DFT results

| Crystal | Space group | System | Functional | Remark | κL along the highest-κL direction (BTE, HSE06, 300 K) [W m⁻¹ K⁻¹] | Orientation-averaged phonon thermal conductivity at 300 K excluding phonon-isotope scattering (BTE with the HSE06 hybrid functional) [W m⁻¹ K⁻¹] | a-axis lattice thermal conductivity at 300 K (BTE, HSE06) [W m⁻¹ K⁻¹] | κL along b at 300 K (BTE, HSE06) [W m⁻¹ K⁻¹] | κL,c (300 K, BTE, HSE06) [W m⁻¹ K⁻¹] |
|---|---|---|---|---|---|---|---|---|---|
| ZnNi2O4 | I41/amd | temperature: 300 | HSE06 | without scattering by spins | 30.12 | 28.62 | 30.12 | 30.12 | 22.49 |